Calculated properties

Formula & Symmetry & Theory & Result \\
\hline
La3GeTe2 & P-3m1 & WC & formation energy per atom -1.40 eV per atom \\
monoclinic Ag2HgGeS2Te2 & C2 & PBEsol+D3(BJ) & V/N 25.0 A^3/atom \\
orthorhombic ordered PbGe0.25Sn0.75 & Amm2 & r2SCAN+SOC & V/N 36.9 A^3/atom \\
monoclinic Zn5S2SeTe2 & C2/m & DFT (PBEsol) & min. optical phonon freq. at Γ (imag. as negative) -59.66 1/cm \\